1. hexagonal BaTiO3 [P63/mmc], -2% uniaxial strain along [0001]: SevenNet-0+D3(BJ) (machine-learned potential) strain energy per atom 4.018 meV per atom, stress along the uniaxial loading direction (positive for tension) -4.840 GPa
2. MgZn3O4 [Amm2], uniaxial strain ε = +2.25% along [001]: CHGNet 0.3.0 (machine-learned potential) strain energy per atom 1.514 meV per atom, stress along the uniaxial loading direction (positive for tension) 1.765 GPa
3. InSb, +2% strain along [001], no Poisson relaxation: PBE strain energy per atom 1.715 meV per atom, stress along the uniaxial loading direction (positive for tension) 1.081 GPa
4. HfSiO4 [Ima2], uniaxial strain ε = -0.5% along [100]: SevenNet-0 (machine-learned potential) strain energy per atom 0.136 meV per atom, stress along the uniaxial loading direction (positive for tension) -0.345 GPa
5. GeSiO4 [Cmmm], +3% shear, axes [010] and [100]: LDA strain energy per atom 1.938 meV per atom, shear stress 2.461 GPa
6. Co3NiSi8 [Pm-3m], -3% biaxial strain in the (110) plane: PET-OMAD-S (machine-learned potential) strain energy per atom 24.93 meV per atom, average in-plane stress (tensile positive) -11.04 GPa
7. BiSbS2 [P3m1], +3.6% biaxial strain in the (0001) plane, other dimensions held: PBE+D3(BJ) strain energy per atom 23.65 meV per atom, average in-plane stress (tensile positive) 3.859 GPa
8. AlAsS2Se2 [P-4], uniaxial strain ε = -2% along [110]: PET-OMat-S+D3(BJ) (machine-learned potential) strain energy per atom 0.263 meV per atom, stress along the uniaxial loading direction (positive for tension) -0.146 GPa
9. PbMg2SeTe2 [Imm2], -1% uniaxial strain along [010]: SCAN strain energy per atom 0.248 meV per atom, stress along the uniaxial loading direction (positive for tension) -0.223 GPa
10. Cs2AgTaS4 [Fddd], +1% uniaxial strain along [001]: MACE-MPA-0 (machine-learned potential) strain energy per atom 0.196 meV per atom, stress along the uniaxial loading direction (positive for tension) 0.179 GPa
11. HfZr2Ti2N5 [R3m], +0.8% (0001) biaxial strain: PET-OMAD-S (machine-learned potential) strain energy per atom 1.676 meV per atom, average in-plane stress (tensile positive) 3.111 GPa
12. Al4P3As [Pm], +1.5% (100) biaxial strain: GFN1-xTB (tight binding) strain energy per atom 3.888 meV per atom, average in-plane stress (tensile positive) 1.869 GPa
13. Fe2Co3Pt3 [P-4m2], +1.6% (001) biaxial strain: CHGNet 0.3.0 (machine-learned potential) strain energy per atom 1.316 meV per atom, average in-plane stress (tensile positive) 1.130 GPa
14. WTiO4 [Imm2], +3.6% (001) biaxial strain, out-of-plane dimension fixed: PBEsol (remark: doubtful) strain energy per atom 43.25 meV per atom
15. Cd2Zn3S3Se2 [R3m], uniaxial strain ε = -3% along [0001]: Stillinger-Weber (force field) strain energy per atom 7.335 meV per atom, stress along the uniaxial loading direction (positive for tension) -3.409 GPa
16. Mo2S3Se, ultrathin sheet, under an in-plane biaxial strain of -0.5%: PBEsol strain energy per atom 0.899 meV per atom, mean in-plane stress (σ_xx + σ_yy)/2 (negative in compression) -0.847 N/m